{"compound": "the aqueous cleavage of the In-As bond of In(OH)2(H2O)-AsH2 (a cluster model of InAs) by water", "system": "no further explicit waters, etchant at 1 mol/L, hydrolysis", "method": "PBE0-D3(BJ)/SMD//B3LYP-D4", "remark": "this method missed its lab check; the metal has fewer neighbors than in many solids, so may react far more easily than its film; the metal may hold too few waters; ωB97M-V's barriers on metals are below measured ones", "Δ‡G at 25 °C (greatest increase from the reactants or any preceding local minimum) [kJ/mol]": 101.9, "log10 of the reaction rate per bond in 1/s from the Eyring equation for pure water at 25 °C": -5.1}
{"compound": "Zr–O bond-breaking step in the wet etching of ZrO2 (modeled by the Zr(OH)3-OZr(OH)3 cluster) by aqueous HO2⁻ with retention of the etchant's O–O bond", "system": "3 further explicit waters, etchant at 1 mol/L, a second alternative to the lowest path found, a path on which the metal first binds the new group", "method": "ωB97M-V/SMD//B3LYP-D4", "remark": "this method missed its lab check; the metal has fewer neighbors than in many solids, so may react far more easily than its film; the metal may hold too few waters; ωB97M-V's barriers on metals are below measured ones; forms with a further bridge, which can be much lower, were left out", "Δ‡G at 25 °C (greatest increase from the reactants or any preceding local minimum) [kJ/mol]": 42.8}
{"compound": "aqueous Zr-O scission with H3PO4 as the etching species (Zr(OH)3-OZr(OH)3 cluster for ZrO2)", "system": "1 further explicit water, etchant at 1 mol/L, an alternative to the lowest path found, a path on which the metal first binds the new group", "method": "PBE0-D3(BJ)/SMD//B3LYP-D4", "remark": "this method missed its lab check; the metal has fewer neighbors than in many solids, so may react far more easily than its film; the metal may hold too few waters; ωB97M-V's barriers on metals are below measured ones; forms with a further bridge, which can be much lower, were left out", "Δ‡G at 25 °C (greatest increase from the reactants or any preceding local minimum) [kJ/mol]": 49.6}
{"compound": "the aqueous cleavage of the Si-Ge bond of SiH(GeH3)2-GeH3 (a cluster model of SiGe) by water (helped by H3PO4)", "system": "3 further explicit waters, etchant at 1 mol/L, direct path with no adduct", "method": "PBE0-D3(BJ)/SMD//B3LYP-D4", "remark": "this method missed its lab check; ωB97M-V's barriers for Ge and SiGe are far above those from measured etch rates", "Δ‡G at 25 °C (greatest increase from the reactants or any preceding local minimum) [kJ/mol]": 133.8, "log10 k (Eyring, per bond, k in s⁻¹, 25 °C, 1 M etchant)": -10.6}
{"compound": "the aqueous cleavage of the Si-N bond of SiF3-NHBH2 (a cluster model of SiBN) by water (helped by H3PO4)", "system": "3 further explicit waters, etchant at 1 mol/L, associative path", "method": "PBE0-D3(BJ)/SMD//B3LYP-D4", "remark": "this method missed its lab check; ωB97M-V's Si-N barriers are far below those from measured etch rates", "Δ‡G at 25 °C (greatest increase from the reactants or any preceding local minimum) [kJ/mol]": 59.0, "log10 k (Eyring, per bond, k in s⁻¹, 25 °C, 1 M etchant)": 2.5}
{"compound": "aqueous Si-O scission with H3PO4 as the etching species (Si(OH)F2-OSiH3 cluster for SiO2)", "system": "no further explicit waters, etchant at 1 mol/L, associative path", "method": "r²SCAN-D4/SMD//B3LYP-D4", "remark": "this method missed its lab check", "Δ‡G at 25 °C (greatest increase from the reactants or any preceding local minimum) [kJ/mol]": 51.4, "log10 k (Eyring, per bond, k in s⁻¹, 25 °C, 1 M etchant)": 3.8}
{"compound": "Si-O bond breaking by H2O, with assistance from HF, in the water-solvated Si(OSiH3)3-OH cluster model of SiO2", "system": "3 further explicit waters, etchant at 1 mol/L, an alternative to the lowest path found, associative path", "method": "r²SCAN-D4/SMD//B3LYP-D4", "remark": "this method missed its lab check", "Δ‡G at 25 °C (greatest increase from the reactants or any preceding local minimum) [kJ/mol]": 71.9}
{"compound": "Si cluster model Si(SiH3)3-H undergoing Si-H oxidation by aqueous HO2⁻", "system": "no further explicit waters, etchant at 1 mol/L, multistep oxidation", "method": "DLPNO-CCSD(T)/CBS//B3LYP-D4 plus ωB97M-V/SMD solvation", "remark": "this method missed its lab check; B3LYP-D4 and ωB97M-V disagree, so the saddle may be misplaced; with so few waters the barrier may be far off", "Δ‡G at 25 °C (greatest increase from the reactants or any preceding local minimum) [kJ/mol]": 49.6, "log10 k (Eyring, per bond, k in s⁻¹, 25 °C, 1 M etchant)": 4.1}
{"compound": "Si–O bond cleavage in SiH(CH3)2-OSiH3 (silylated oxide or low-k film cluster model) by HF2⁻ in aqueous solution", "system": "3 further explicit waters, etchant at 1 mol/L, associative path", "method": "r²SCAN-D4/SMD//B3LYP-D4", "remark": "this method missed its lab check", "Δ‡G at 25 °C (greatest increase from the reactants or any preceding local minimum) [kJ/mol]": 81.3, "log10 k (Eyring, per bond, k in s⁻¹, 25 °C, 1 M etchant)": -1.4}
{"compound": "the aqueous cleavage of the Si-Ge bond of Si(GeH3)(SiH3)(OH)-GeH3 (a cluster model of SiGe) by F⁻", "system": "3 further explicit waters, etchant at 1 mol/L, associative path", "method": "ωB97M-V/SMD//B3LYP-D4", "remark": "this method missed its lab check; ωB97M-V's barriers for Ge and SiGe are far above those from measured etch rates", "Δ‡G at 25 °C (greatest increase from the reactants or any preceding local minimum) [kJ/mol]": 41.8, "log10 k (Eyring, per bond, k in s⁻¹, 25 °C, 1 M etchant)": 5.5, "log k2 (Eyring, per bond, k2 in M⁻¹ s⁻¹, 25 °C, infinite dilution)": 5.5}
{"compound": "the aqueous cleavage of the Si-O bond of SiF3-OSiH3 (a cluster model of SiO2) by OH⁻", "system": "4 further explicit waters, etchant at 1 mol/L, an alternative to the lowest path found, associative path", "method": "r²SCAN-D4/SMD//B3LYP-D4", "remark": "this method missed its lab check; rough, as a constrained structure stands in for a saddle", "Δ‡G at 25 °C (greatest increase from the reactants or any preceding local minimum) [kJ/mol]": 55.8}
{"compound": "aqueous oxidation of the Si-P bond of Si(OH)3-PH2 (a cluster model of phosphorus-doped silicon) by H2O2", "system": "3 further explicit waters, etchant at 1 mol/L, multistep oxidation", "method": "r²SCAN-D4/SMD//B3LYP-D4", "remark": "this method missed its lab check; a lower path may exist", "Δ‡G at 25 °C (greatest increase from the reactants or any preceding local minimum) [kJ/mol]": 68.3, "log10 k (Eyring, per bond, k in s⁻¹, 25 °C, 1 M etchant)": 0.8}
{"compound": "aqueous cleavage of the Si-H bond of Si(OH)-H on an edge of a ten-atom cage cut from silicon and capped with H, as on a (100) face (a cluster model of silicon) by OH⁻ with N(CH3)4⁺", "system": "3 further explicit waters, etchant at 1 mol/L, its parts already together, an alternative to the lowest path found, associative path", "method": "LC-ωPBE-D3(BJ)/SMD//B3LYP-D4", "remark": "this method missed its lab check", "Δ‡G at 25 °C (greatest increase from the reactants or any preceding local minimum) [kJ/mol]": 53.6}
{"compound": "aqueous-phase F⁻ attack that cleaves the Si–N bond of the SiN_x model cluster Si(OH)3-NHSiH3", "system": "2 further explicit waters, etchant at 1 mol/L, an alternative to the lowest path found, associative path", "method": "ωB97M-V/SMD//B3LYP-D4", "remark": "this method missed its lab check; ωB97M-V's Si-N barriers are far below those from measured etch rates", "Δ‡G at 25 °C (greatest increase from the reactants or any preceding local minimum) [kJ/mol]": 55.9}
{"compound": "the aqueous cleavage of the Si-C bond of Si(OH)3-CF3 (a cluster model of a low-k film, as made or after a plasma) by F⁻", "system": "3 further explicit waters, etchant at 1 mol/L, associative path", "method": "ωB97M-V/C-PCM//B3LYP-D4", "remark": "this method missed its lab check", "Δ‡G at 25 °C (greatest increase from the reactants or any preceding local minimum) [kJ/mol]": 61.4, "log10 k (Eyring, per bond, k in s⁻¹, 25 °C, 1 M etchant)": 2.0}
{"compound": "aqueous cleavage of the Si-O bond of Si(OSiH3)2(CH3)-OSiH3 (a cluster model of a low-k organosilicate) by water (helped by acetic acid)", "system": "3 further explicit waters, etchant at 1 mol/L, associative path", "method": "ωB97M-V/SMD//B3LYP-D4", "remark": "this method missed its lab check", "Δ‡G at 25 °C (greatest increase from the reactants or any preceding local minimum) [kJ/mol]": 97.0, "log10 k (Eyring, per bond, k in s⁻¹, 25 °C, 1 M etchant)": -4.2, "log k2 (Eyring, per bond, k2 in M⁻¹ s⁻¹, 25 °C, infinite dilution)": -4.2}
{"compound": "oxidative attack of H2O2 on the Si–Si bond of Si(SiH3)(OH)2–SiH3 (a cluster representing silicon) in water", "system": "6 further explicit waters, etchant at 1 mol/L, multistep oxidation", "method": "r²SCAN-D4/SMD//B3LYP-D4", "remark": "this method missed its lab check", "Δ‡G at 25 °C (greatest increase from the reactants or any preceding local minimum) [kJ/mol]": 54.5, "log10 k (Eyring, per bond, k in s⁻¹, 25 °C, 1 M etchant)": 3.2}
{"compound": "Ge–Si bond oxidation by aqueous H2O2/HF in the GeH(OH)2-SiH3 cluster model of SiGe", "system": "3 further explicit waters, etchant at 1 mol/L, its parts already together, multistep oxidation", "method": "PBE0-D3(BJ)/SMD//B3LYP-D4", "remark": "this method missed its lab check; B3LYP-D4 and ωB97M-V disagree, so the saddle may be misplaced; ωB97M-V's barriers for Ge and SiGe are far above those from measured etch rates", "Δ‡G at 25 °C (greatest increase from the reactants or any preceding local minimum) [kJ/mol]": 67.6, "log10(k_Eyring/s⁻¹) per bond at 25 °C with 1 mol/L pre-associated etchant": 1.0}
{"compound": "Si nitride Si-N scission by H3PO4 (Si(OH)3-NHSi(NH2)3 cluster, aqueous phase)", "system": "3 further explicit waters, etchant at 1 mol/L, associative path", "method": "LC-ωPBE-D3(BJ)/SMD//B3LYP-D4", "remark": "this method missed its lab check; ωB97M-V's Si-N barriers are far below those from measured etch rates", "Δ‡G at 25 °C (greatest increase from the reactants or any preceding local minimum) [kJ/mol]": 51.2, "log10 k (Eyring, per bond, k in s⁻¹, 25 °C, 1 M etchant)": 3.8}
{"compound": "Hf–O rupture in Hf(OH)3–OZr(OH)3 by O–O-retaining H2O2 in aqueous medium (cluster model, doped or mixed HfO2)", "system": "3 further explicit waters, etchant at 1 mol/L, an alternative to the lowest path found, a path on which the metal first binds the new group", "method": "PBE0-D3(BJ)/SMD//B3LYP-D4", "remark": "this method missed its lab check; the metal has fewer neighbors than in many solids, so may react far more easily than its film; the metal may hold too few waters; ωB97M-V's barriers on metals are below measured ones; forms with a further bridge, which can be much lower, were left out", "Δ‡G at 25 °C (greatest increase from the reactants or any preceding local minimum) [kJ/mol]": 52.0}
{"compound": "the aqueous cleavage of the Si-Si bond of SiF3-Si(OH)3 (a cluster model of silicon) by HF", "system": "3 further explicit waters, etchant at 1 mol/L, associative path", "method": "r²SCAN-D4/SMD//B3LYP-D4", "remark": "this method missed its lab check", "overall free-energy barrier ΔG‡ (25 °C, largest climb from the reactants or any earlier minimum, even an off-pathway one) [kJ/mol]": 99.0, "log10 k (Eyring, per bond, k in s⁻¹, 25 °C, 1 M etchant)": -4.5}
{"compound": "Si–O bond cleavage in SiF3-OSiH3 (a cluster model of SiO2) by aqueous F⁻ in the presence of NH4⁺", "system": "3 further explicit waters, etchant at 1 mol/L, its parts already together, associative path", "method": "LC-ωPBE-D3(BJ)/SMD//B3LYP-D4", "remark": "this method missed its lab check", "Δ‡G at 25 °C (greatest increase from the reactants or any preceding local minimum) [kJ/mol]": 31.5, "log10(k_Eyring/s⁻¹) per bond at 25 °C with 1 mol/L pre-associated etchant": 7.3}
{"compound": "aqueous cleavage of the Si-O bond of Si(OH)3-OH by F⁻ with NH4⁺", "system": "3 further explicit waters, etchant at 1 mol/L, its parts already together, an alternative to the lowest path found, associative path", "method": "ωB97M-V/SMD//B3LYP-D4", "remark": "this method missed its lab check; a structure keeps a stray imaginary mode", "Δ‡G at 25 °C (greatest increase from the reactants or any preceding local minimum) [kJ/mol]": 51.4}
{"compound": "oxidative attack of H2O2 on the Si–Si bond of Si(SiH3)F2–SiH3 (a cluster representing silicon) in water", "system": "6 further explicit waters, etchant at 1 mol/L, multistep oxidation", "method": "ωB97M-V/SMD//B3LYP-D4", "remark": "this method missed its lab check", "Δ‡G at 25 °C (greatest increase from the reactants or any preceding local minimum) [kJ/mol]": 64.2, "log10 k (Eyring, per bond, k in s⁻¹, 25 °C, 1 M etchant)": 1.5, "log k2 (Eyring, per bond, k2 in M⁻¹ s⁻¹, 25 °C, infinite dilution)": 1.5}